formula & symmetry & case & theory & remark & result & experiment \\
\hline
rock-salt CaO & Fm-3m & -1.2% biaxial strain in the (110) plane & GLLB-SC & doubtful & effective mass of electrons 0.63 m_e & unstrained CaO (phase not stated): electron mass 0.5 m_e (700 K, Hall mobility) \\
Na3SiH7 & P4/mbm & - & HSE06@PBE & - & calculated Eg^dir 3.331 eV & - \\
MnFe8Pd2Ni & Pmm2 & - & r2SCAN & - & net spin moment 2.3 μ_B/atom & - \\
Cs2YScSe4 & P-3m1 & on the lattice of Cs2YScS4 & r2SCAN & - & effective mass of electrons 0.49 m_e & - \\